{"formula": "adsorbate-free Mo(110)", "case": "band of the up-and-down vibration of H bonded to three Mo (mixed with the in-plane vibration of H bonded to three Mo; one mode per cell) at the reacting site after the step BH3 → BH2* + H*, 1.1 nm² cell", "xc": "r2SCAN+rVV10", "remark": "the product may have lower forms", "band composition (share of the assigned motion) [%]": 68}